Relaxed structures from a DFT study of CH3CCH adsorbed on Al/Ni-terminated NiAl(110) precovered with 5.3 Al(CH3) per nm²

They can include metastable forms and reference structures, such as a clean host or a free molecule. Learned potentials proposed many of the starting structures, and made any amorphous part.

A slab (Al37C8H19Ni32), relaxed in rev-vdW-DF2 with the first 32 atoms held:
96
Lattice="9.9787 0 0 -3.3262 9.408 0 0 0 22.5" pbc="T T F"
Ni 0 0 6
Al 2.495 0 6
Ni 4.989 0 6
Al 7.484 0 6
Al -0.832 2.352 6
Ni 1.663 2.352 6
Al 4.158 2.352 6
Ni 6.652 2.352 6
Ni -1.663 4.704 6
Al 0.832 4.704 6
Ni 3.326 4.704 6
Al 5.821 4.704 6
Al -2.495 7.056 6
Ni 0 7.056 6
Al 2.495 7.056 6
Ni 4.989 7.056 6
Al 0.832 1.176 8.037
Ni 3.326 1.176 8.037
Al 5.821 1.176 8.037
Ni 8.316 1.176 8.037
Ni 0 3.528 8.037
Al 2.495 3.528 8.037
Ni 4.989 3.528 8.037
Al 7.484 3.528 8.037
Al -0.832 5.88 8.037
Ni 1.663 5.88 8.037
Al 4.158 5.88 8.037
Ni 6.653 5.88 8.037
Ni -1.663 8.232 8.037
Al 0.832 8.232 8.037
Ni 3.326 8.232 8.037
Al 5.821 8.232 8.037
Ni -1.666 4.717 10.047
Al -2.477 7.095 10.048
Ni 4.991 7.054 10.037
Al 4.168 9.404 10.007
Ni 0.01 0.025 10.068
Al 2.506 0.008 10.141
Al 4.156 2.333 10.107
Ni 6.639 2.337 10.065
Al -0.82 2.389 10.052
Ni 1.671 2.364 10.062
Al 0.821 4.708 10.086
Ni 3.301 4.673 10.084
Al 5.795 4.671 10.056
Al 2.49 7.024 10.051
Ni 0.021 7.064 10.076
Ni 1.662 9.404 10.07
Ni 6.641 5.907 11.945
Ni 8.297 1.196 11.959
Ni 3.336 8.233 11.959
Al 5.885 1.117 12.114
Al 0.827 1.159 12.078
Al 2.46 3.527 12.091
Al 7.468 3.59 12.112
Al -0.825 5.869 12.055
Al 4.232 5.877 12.102
Al 0.825 8.201 12.118
Ni -0.023 3.495 12.233
Ni 5.043 3.576 12.18
Ni 1.742 5.892 12.212
Al 5.746 8.279 12.151
Ni -1.746 8.172 12.264
Ni 3.279 1.048 12.439
C 3.656 2.78 13.529
C 4.822 1.999 13.596
Al 9.086 2.127 13.968
Al 7.322 6.704 13.987
Al 2.675 7.211 13.962
Al 0.714 4.817 14.056
Al -1.046 9.241 14.176
H 3.268 3.136 14.505
H 6.226 0.981 14.951
C 5.454 1.763 14.961
H 5.933 2.699 15.3
H 4.694 1.487 15.709
C 8.941 1.766 15.902
C 7.055 6.378 15.914
C 3.033 7.499 15.88
C 0.676 4.864 16.036
H 3.863 8.213 15.999
C 2.369 0.098 16.128
H 8.59 0.735 16.07
H 6.661 5.36 16.066
H 6.319 7.085 16.329
H 2.481 1.164 16.382
H -0.07 1.884 16.411
H 8.223 2.446 16.388
H -0.243 4.414 16.438
H 0.744 5.895 16.415
H 3.318 6.559 16.38
H 2.161 7.91 16.413
H 1.531 4.305 16.452
H -1.994 6.477 16.495
H -0.103 8.964 16.565
H -1.872 9.137 16.615

A slab (Al37C8H19Ni32), relaxed in rev-vdW-DF2 with the first 32 atoms held:
96
Lattice="9.9787 0 0 -3.3262 9.408 0 0 0 22.5" pbc="T T F"
Ni 0 0 6
Al 2.495 0 6
Ni 4.989 0 6
Al 7.484 0 6
Al -0.832 2.352 6
Ni 1.663 2.352 6
Al 4.158 2.352 6
Ni 6.652 2.352 6
Ni -1.663 4.704 6
Al 0.832 4.704 6
Ni 3.326 4.704 6
Al 5.821 4.704 6
Al -2.495 7.056 6
Ni 0 7.056 6
Al 2.495 7.056 6
Ni 4.989 7.056 6
Al 0.832 1.176 8.037
Ni 3.326 1.176 8.037
Al 5.821 1.176 8.037
Ni 8.316 1.176 8.037
Ni 0 3.528 8.037
Al 2.495 3.528 8.037
Ni 4.989 3.528 8.037
Al 7.484 3.528 8.037
Al -0.832 5.88 8.037
Ni 1.663 5.88 8.037
Al 4.158 5.88 8.037
Ni 6.653 5.88 8.037
Ni -1.663 8.232 8.037
Al 0.832 8.232 8.037
Ni 3.326 8.232 8.037
Al 5.821 8.232 8.037
Al 7.48 7.059 10.002
Al 4.18 9.393 10.005
Ni 0.021 0.018 10.052
Al 2.527 0.044 10.094
Ni 5.004 0.016 10.079
Al 4.166 2.346 10.123
Ni 6.642 2.333 10.079
Al -0.813 2.377 10.057
Ni 1.682 2.387 10.082
Al 0.808 4.72 10.097
Ni 3.3 4.674 10.082
Al 5.79 4.659 10.094
Ni 8.3 4.693 10.068
Al 2.477 7.03 10.057
Ni 4.979 7.03 10.052
Ni 0.005 7.074 10.068
Ni 8.309 1.144 11.964
Ni 6.664 5.933 11.971
Ni -1.71 8.204 11.971
Ni 3.354 8.249 11.964
Al 5.881 1.133 12.134
Al 0.814 1.159 12.082
Al 2.492 3.53 12.108
Al 7.519 3.537 12.107
Al -0.874 5.91 12.104
Al 4.168 5.902 12.082
Al 0.834 8.196 12.107
Ni 0 3.52 12.234
Ni 1.67 5.883 12.234
Al 5.799 8.247 12.192
Ni 3.238 1.001 12.462
Ni 5.125 3.669 12.461
C 4.771 1.918 13.634
C 3.62 2.733 13.572
Al 9.082 2.13 13.963
Al 6.097 5.179 14.041
Al 2.682 7.191 13.963
Al -1.188 8.988 14.041
Al 0.719 4.783 14.084
H 3.203 3.027 14.557
H 6.201 0.903 14.964
C 5.306 1.54 15.011
H 4.538 0.995 15.585
H 5.57 2.445 15.583
C 8.906 1.751 15.894
C 2.979 7.484 15.894
H 8.568 0.713 16.04
C 6.201 5.31 16.002
H 3.847 8.146 16.041
C -1.279 8.843 16.001
C 0.623 4.849 16.06
H 6.171 6.363 16.321
H -2.284 8.523 16.319
H -0.114 1.873 16.42
H 8.17 2.411 16.381
H -0.322 4.429 16.434
H 7.138 4.872 16.381
H 0.713 5.879 16.436
H 3.182 6.538 16.421
H 2.112 7.959 16.38
H -0.556 8.102 16.38
H 2.261 0.399 16.489
H 1.443 4.263 16.509
H 5.36 4.789 16.487

A slab (Al37C8H19Ni32), relaxed in rev-vdW-DF2 with the first 32 atoms held:
96
Lattice="9.9787 0 0 -3.3262 9.408 0 0 0 22.5" pbc="T T F"
Ni 0 0 6
Al 2.495 0 6
Ni 4.989 0 6
Al 7.484 0 6
Al -0.832 2.352 6
Ni 1.663 2.352 6
Al 4.158 2.352 6
Ni 6.652 2.352 6
Ni -1.663 4.704 6
Al 0.832 4.704 6
Ni 3.326 4.704 6
Al 5.821 4.704 6
Al -2.495 7.056 6
Ni 0 7.056 6
Al 2.495 7.056 6
Ni 4.989 7.056 6
Al 0.832 1.176 8.037
Ni 3.326 1.176 8.037
Al 5.821 1.176 8.037
Ni 8.316 1.176 8.037
Ni 0 3.528 8.037
Al 2.495 3.528 8.037
Ni 4.989 3.528 8.037
Al 7.484 3.528 8.037
Al -0.832 5.88 8.037
Ni 1.663 5.88 8.037
Al 4.158 5.88 8.037
Ni 6.653 5.88 8.037
Ni -1.663 8.232 8.037
Al 0.832 8.232 8.037
Ni 3.326 8.232 8.037
Al 5.821 8.232 8.037
Ni 9.969 0.001 10.05
Ni 1.69 2.345 10.045
Al 4.172 2.356 10.014
Ni 3.327 4.699 10.041
Ni -0.008 7.032 10.047
Al -0.846 9.363 10.046
Ni 4.998 0.023 10.097
Al 7.47 0.004 10.074
Ni 6.659 2.317 10.131
Al -0.815 2.385 10.055
Al 0.819 4.678 10.054
Al 5.832 4.726 10.063
Ni 8.301 4.722 10.075
Al -2.497 7.062 10.1
Al 2.501 7.068 10.057
Ni 4.987 7.069 10.11
Ni 3.328 1.156 11.934
Al 0.857 1.214 12.041
Ni 8.433 1.209 12.05
Ni 4.978 3.522 11.979
Ni 1.655 5.842 11.986
Al 2.564 3.478 12.142
Al 7.494 3.544 12.088
Al -0.858 5.904 12.091
Al 4.081 5.859 12.144
Al 0.849 8.168 12.094
Ni 3.343 8.165 12.101
Al 5.834 8.262 12.099
Ni 0.061 3.574 12.237
Ni 6.555 5.895 12.229
Al 5.711 1.24 12.316
Ni -1.654 8.296 12.272
C 4.525 9.321 13.476
C 6.465 0.035 13.728
Al 2.553 0.288 13.967
Al 9.066 2.34 14.004
Al 5.738 4.484 13.979
Al 0.946 4.915 13.998
Al -2.458 7.019 14.079
H 5.105 8.845 14.304
H 1.559 8.598 14.973
C 2.59 8.98 15.052
H 3.21 8.171 15.483
H 5.894 0.405 15.778
C 2.642 0.798 15.87
C 8.856 2.003 15.933
C 5.429 4.147 15.896
C 1.183 5.12 15.943
H 3.217 1.733 15.97
H 5.034 3.128 16.032
C 7.458 7.019 16.059
H 9.158 0.975 16.19
H 7.798 2.116 16.222
H 1.753 6.035 16.167
H 1.634 0.978 16.276
H 4.685 4.853 16.301
H 1.742 4.263 16.355
H 6.416 7.102 16.41
H 3.126 0.036 16.498
H -0.528 2.696 16.547
H 6.343 4.243 16.5
H 0.221 5.181 16.476
H -2.118 6.077 16.462
H -1.948 7.846 16.5

A slab (Al37C8H19Ni32), relaxed in rev-vdW-DF2 with the first 32 atoms held:
96
Lattice="9.9787 0 0 -3.3262 9.408 0 0 0 22.5" pbc="T T F"
Ni 0 0 6
Al 2.495 0 6
Ni 4.989 0 6
Al 7.484 0 6
Al -0.832 2.352 6
Ni 1.663 2.352 6
Al 4.158 2.352 6
Ni 6.652 2.352 6
Ni -1.663 4.704 6
Al 0.832 4.704 6
Ni 3.326 4.704 6
Al 5.821 4.704 6
Al -2.495 7.056 6
Ni 0 7.056 6
Al 2.495 7.056 6
Ni 4.989 7.056 6
Al 0.832 1.176 8.037
Ni 3.326 1.176 8.037
Al 5.821 1.176 8.037
Ni 8.316 1.176 8.037
Ni 0 3.528 8.037
Al 2.495 3.528 8.037
Ni 4.989 3.528 8.037
Al 7.484 3.528 8.037
Al -0.832 5.88 8.037
Ni 1.663 5.88 8.037
Al 4.158 5.88 8.037
Ni 6.653 5.88 8.037
Ni -1.663 8.232 8.037
Al 0.832 8.232 8.037
Ni 3.326 8.232 8.037
Al 5.821 8.232 8.037
Ni -1.667 4.715 10.049
Al 5.804 4.71 10.002
Al 2.481 7.013 10.045
Al -2.488 7.098 10.047
Ni 4.993 7.063 10.031
Ni 1.67 9.392 10.04
Ni 0.025 0.042 10.107
Al 2.503 0.002 10.095
Al 7.513 0.036 10.056
Ni 1.642 2.342 10.096
Al 4.135 2.308 10.056
Al -0.834 2.372 10.112
Ni 6.655 2.366 10.054
Al 0.82 4.697 10.14
Ni 3.311 4.668 10.07
Ni -0.019 7.053 10.066
Ni 6.642 5.889 11.944
Ni 3.343 8.206 11.938
Ni 4.998 3.503 11.954
Al 0.844 8.232 12.042
Al 5.833 1.11 12.105
Al 2.499 3.547 12.112
Al 7.403 3.6 12.075
Al 4.239 5.83 12.132
Al -0.827 5.911 12.088
Al 5.752 8.229 12.114
Ni 8.247 1.126 12.186
Al 0.852 1.181 12.151
Ni -1.73 8.233 12.213
Ni 3.34 1.2 12.257
Ni 1.766 5.93 12.267
Ni 0.049 3.648 12.416
C 8.495 2.734 13.506
C -0.36 1.9 13.63
Al 4.265 2.552 13.972
Al 7.357 6.862 13.955
Al 2.711 7.374 13.983
Al -0.643 9.237 14.073
Al 0.888 4.975 14.168
H 8 3.007 14.459
C 0.025 1.442 15.027
H -0.042 0.344 15.11
H 1.06 1.727 15.283
H -0.638 1.879 15.793
C 4.514 2.903 15.896
C 7.053 6.522 15.874
C 3.142 7.614 15.893
H 6.443 5.612 15.992
H 3.742 8.53 16.021
C -0.372 8.988 16.023
H 4.712 3.975 16.058
C 0.681 4.738 16.113
H -0.185 7.927 16.247
H 5.38 2.342 16.286
H 3.744 6.763 16.252
H 3.814 0.158 16.392
H -0.304 4.313 16.361
H -1.987 6.377 16.428
H 6.51 7.355 16.35
H 3.637 2.623 16.498
H 1.453 4.056 16.506
H 2.254 7.695 16.536
H 0.785 5.694 16.647
H -1.259 9.29 16.602

A slab (Al37C8H19Ni32), relaxed in rev-vdW-DF2 with the first 32 atoms held:
96
Lattice="9.9787 0 0 -3.3262 9.408 0 0 0 22.5" pbc="T T F"
Ni 0 0 6
Al 2.495 0 6
Ni 4.989 0 6
Al 7.484 0 6
Al -0.832 2.352 6
Ni 1.663 2.352 6
Al 4.158 2.352 6
Ni 6.652 2.352 6
Ni -1.663 4.704 6
Al 0.832 4.704 6
Ni 3.326 4.704 6
Al 5.821 4.704 6
Al -2.495 7.056 6
Ni 0 7.056 6
Al 2.495 7.056 6
Ni 4.989 7.056 6
Al 0.832 1.176 8.037
Ni 3.326 1.176 8.037
Al 5.821 1.176 8.037
Ni 8.316 1.176 8.037
Ni 0 3.528 8.037
Al 2.495 3.528 8.037
Ni 4.989 3.528 8.037
Al 7.484 3.528 8.037
Al -0.832 5.88 8.037
Ni 1.663 5.88 8.037
Al 4.158 5.88 8.037
Ni 6.653 5.88 8.037
Ni -1.663 8.232 8.037
Al 0.832 8.232 8.037
Ni 3.326 8.232 8.037
Al 5.821 8.232 8.037
Al 5.811 4.709 10.007
Al 2.477 7.017 10.048
Ni 4.988 7.058 10.037
Ni 1.666 9.395 10.047
Ni 0.025 0.031 10.084
Al 7.51 0.033 10.056
Ni 1.656 2.34 10.063
Al 4.147 2.315 10.051
Al -0.829 2.371 10.107
Ni 6.667 2.367 10.065
Ni -1.662 4.708 10.069
Al 0.821 4.695 10.141
Ni 3.316 4.679 10.069
Ni -0.02 7.048 10.075
Al -2.489 7.088 10.051
Al -0.821 9.403 10.086
Ni 3.337 8.205 11.946
Ni 5.009 3.508 11.959
Ni 6.644 5.878 11.959
Al 5.837 1.115 12.112
Al 0.866 1.176 12.091
Al 2.501 3.545 12.079
Al 7.42 3.587 12.113
Al -0.824 5.91 12.117
Al 0.825 8.243 12.056
Al 5.746 8.235 12.102
Ni 8.262 1.128 12.178
Ni 3.348 1.208 12.232
Al 4.233 5.833 12.151
Ni -1.742 8.22 12.213
Ni 1.745 5.94 12.264
Ni 0.049 3.656 12.44
C -0.331 1.925 13.529
C 8.48 2.704 13.596
Al 4.219 2.577 13.967
Al 7.302 6.902 13.962
Al 2.658 7.406 13.987
Al -0.713 9.296 14.056
Al 1.052 4.867 14.177
H 0.055 1.566 14.505
H 7.064 3.712 14.946
C 7.846 2.939 14.96
H 7.381 1.998 15.303
H 8.604 3.229 15.704
C 4.367 2.936 15.901
C 6.947 6.612 15.88
C 2.933 7.724 15.915
H 6.122 5.893 16.001
C -0.674 9.252 16.035
H 4.719 3.966 16.07
C 0.958 4.593 16.127
H 3.367 8.726 16.068
H 3.639 6.988 16.333
H 3.579 0.281 16.436
H 5.085 2.254 16.385
H 3.399 2.818 16.411
H 0.844 3.526 16.374
H -2.156 6.209 16.413
H 6.655 7.55 16.379
H -0.759 8.224 16.418
H 1.807 0.419 16.451
H 1.999 7.662 16.493
H 1.872 4.958 16.619
H 0.103 5.135 16.566

A slab (Al37C5H15Ni32), relaxed in rev-vdW-DF2 with the first 32 atoms held:
89
Lattice="9.9787 0 0 -3.3262 9.408 0 0 0 22.5" pbc="T T F"
Ni 0 0 6
Al 2.495 0 6
Ni 4.989 0 6
Al 7.484 0 6
Al -0.832 2.352 6
Ni 1.663 2.352 6
Al 4.158 2.352 6
Ni 6.652 2.352 6
Ni -1.663 4.704 6
Al 0.832 4.704 6
Ni 3.326 4.704 6
Al 5.821 4.704 6
Al -2.495 7.056 6
Ni 0 7.056 6
Al 2.495 7.056 6
Ni 4.989 7.056 6
Al 0.832 1.176 8.037
Ni 3.326 1.176 8.037
Al 5.821 1.176 8.037
Ni 8.316 1.176 8.037
Ni 0 3.528 8.037
Al 2.495 3.528 8.037
Ni 4.989 3.528 8.037
Al 7.484 3.528 8.037
Al -0.832 5.88 8.037
Ni 1.663 5.88 8.037
Al 4.158 5.88 8.037
Ni 6.653 5.88 8.037
Ni -1.663 8.232 8.037
Al 0.832 8.232 8.037
Ni 3.326 8.232 8.037
Al 5.821 8.232 8.037
Al 2.496 0.003 10.047
Al 7.485 0.001 10.012
Al 5.819 4.703 10.046
Ni 0 0.008 10.055
Al 4.164 2.346 10.06
Al -0.813 2.378 10.073
Ni 1.671 2.367 10.08
Ni 6.658 2.353 10.058
Ni -1.656 4.714 10.071
Al 0.831 4.705 10.131
Ni 3.315 4.69 10.079
Ni -0.007 7.047 10.072
Al 2.476 7.03 10.072
Ni 4.982 7.054 10.054
Al 7.476 7.061 10.053
Ni 1.664 9.402 10.059
Ni 8.283 1.132 11.981
Ni 3.342 1.152 12.047
Ni 5.016 3.52 12.042
Ni 6.624 5.888 12.037
Ni -1.68 8.255 12.034
Ni 3.357 8.277 11.977
Al 0.821 1.179 12.083
Al 7.493 3.518 12.086
Al -0.89 5.921 12.145
Al 4.154 5.887 12.08
Al 0.844 8.227 12.09
Al 5.823 1.175 12.204
Al 2.547 3.491 12.175
Al 5.818 8.233 12.197
Ni -0.008 3.515 12.267
Ni 1.676 5.895 12.267
Al 5.824 4.707 13.947
Al -0.845 9.399 13.948
Al 9.014 2.137 13.978
Al 2.666 7.251 13.976
Al 0.781 4.742 14.11
C 8.775 1.759 15.895
C 5.87 4.698 15.912
C 3.003 7.608 15.884
C -0.858 9.358 15.913
H 8.363 0.746 16.02
H 4.031 7.987 15.999
C 0.66 4.845 16.08
H 2.905 0.869 16.336
H 5.634 3.698 16.31
H 6.868 4.987 16.279
H 5.142 5.41 16.331
H 2.32 8.383 16.267
H -0.276 8.502 16.291
H -1.885 9.258 16.297
H -0.255 1.816 16.45
H 8.07 2.466 16.358
H 0.613 5.892 16.416
H -0.231 4.326 16.461
H 2.894 6.715 16.517
H 1.543 4.384 16.553
